DFT results

## amorphous SiO2 with 4.1 OH per nm², band of the symmetric C-H stretch of CH3 bonded to C (one mode per cell) at the reacting site after the step O-H* + O-Si(nPr)Cl2* → (O)2Si(nPr)Cl* + HCl (earlier: Si(nPr)Cl3 binds at O-H and loses Cl as HCl), 1.5 nm² cell
rev-vdW-DF2 results
remark: one small patch, and a learned potential made the glass; the product may have lower forms
average length of the bonds undergoing the stretching vibration: 1.102 Å